NaInSnTe4 (space group I-4)
functional: GW (G0W0@r2SCAN)
computed bandgap energy: 2.4 eV

Na2InAlS4 (space group I-4)
functional: HSE06 hybrid DFT
computed bandgap energy: 3.8 eV

hexagonal Ag₁₂Al₅In (space group P-62m, hexagonal)
functional: r2SCAN meta-GGA
computed bandgap energy: 0.0 eV

TiRu6Si5 (space group Cmmm), +1% uniaxial strain along [010], other dimensions held
functional: HSE06 hybrid DFT
computed bandgap energy: 0.0 eV

InSbSSe2 (space group P3m1), +1% uniaxial strain along [11-20], other dimensions held
functional: M05-2X
computed bandgap energy: 2.8 eV

monoclinic InSbTe₂ (space group C2/m, monoclinic), pressure: 4 GPa
functional: HSE06 hybrid DFT
computed bandgap energy: 0.0 eV

trigonal Zr₂SnSe₆ (space group P-31m, trigonal)
functional: HSE12
computed bandgap energy: 0.7 eV

Ti2InN (space group P63/mmc), +1.5% biaxial strain in the (0001) plane
functional: PBEsol+DMFT
computed bandgap energy: 0.0 eV
experimental value: unstrained Ti2InN (Cr2AlC type, P63/mmc): band gap 0 eV (a metal, no gap)

trigonal Sn₂ZrS₃Te₃ (space group P3m1, trigonal)
functional: HSE06 hybrid DFT
computed bandgap energy: 0.0 eV

rhombohedral Al₇P₄Sb₃ (space group R3, rhombohedral), biaxial ε_∥ = -1%, (11-20) plane
functional: TPSSh
computed bandgap energy: 1.7 eV

orthorhombic LuInS₃ (space group Cmc2₁, orthorhombic), fixed ScInS₃ cell
functional: LDA (VWN)
computed bandgap energy: 1.7 eV

hexagonal KSnP (space group P6₃mc, hexagonal)
functional: GW (G0W0@PBE)
computed bandgap energy: 1.4 eV

hexagonal Zr₂NiSbP (space group P6₃/mmc, hexagonal), biaxial ε_∥ = +3.6%, (0001) plane
functional: r2SCAN meta-GGA
computed bandgap energy: 0.0 eV

monoclinic C₁₄H₄S₁₂ (space group P2₁, monoclinic)
functional: DD-r2SCANH
computed bandgap energy: 3.0 eV

BaTlO3 (space group Pm-3m)
functional: DFT (PBEsol)
computed bandgap energy: 0.0 eV

tetragonal MgPdPtGe₂ (space group I-4m2, tetragonal)
functional: r2SCAN meta-GGA
computed bandgap energy: 0.0 eV

Cu3As (space group Pm-3n)
functional: HISS
computed bandgap energy: 0.0 eV

Mg2AgAl (space group P63/mmc)
functional: MS-PBEl
computed bandgap energy: 0.0 eV

rhombohedral MgAl₂SnO₆ (space group R3, rhombohedral)
functional: r2SCANh
computed bandgap energy: 5.1 eV

cubic Cs₂SiH₆ (space group Fm-3m, cubic)
functional: M08-SO
computed bandgap energy: 5.1 eV

hexagonal Ca₃Au₂AgTl₃ (space group P-62m, hexagonal)
functional: SG4
computed bandgap energy: 0.0 eV

cubic NpCo₂ (space group Fd-3m, cubic), biaxial ε_∥ = +0.75%, (001) plane
functional: DFT-LDA
computed bandgap energy: 0.0 eV

MnV2Te4 (space group Cm)
functional: DFT (PBEsol)
computed bandgap energy: 0.0 eV

orthorhombic SnH₃Cl (space group Cmc2₁, orthorhombic)
functional: r2SCAN+rVV10
computed bandgap energy: 4.9 eV

cubic MnIrCoPb (space group F-43m, cubic), fixed MnIrCoGe cell
functional: HSE12s
computed bandgap energy: 0.0 eV

tetragonal CdTa₂O₆ (cadmium metatantalate) (space group P4₂/mnm, tetragonal), fixed ZnTa₂O₆ cell
functional: DFT (PBEsol)
computed bandgap energy: 3.0 eV

NbTe2 (space group P63/mmc), -1% biaxial strain in the (0001) plane
functional: r2SCAN meta-GGA
computed bandgap energy: 0.0 eV
experimental value: unstrained NbTe2 (C2/m): band gap 0 eV (a metal, no gap)

triclinic Au₄AlGa₃Te₈ (space group P1, triclinic)
functional: HSE06 hybrid DFT
computed bandgap energy: 1.4 eV

monoclinic Al₂Se₅ (space group C2/m, monoclinic), pressure: 1.5 GPa
functional: HSE06+D3
computed bandgap energy: 2.1 eV

tetragonal Rb₂CuCl₃ (space group I4/mmm, tetragonal)
functional: TASK
computed bandgap energy: 3.4 eV

tetragonal Zn₂SSe (space group I-42d, tetragonal)
functional: DD-r2SCANH
computed bandgap energy: 3.2 eV

tetragonal Mn₂CoGa₃ (space group P4/mmm, tetragonal)
functional: DFT (PBEsol)
computed bandgap energy: 0.0 eV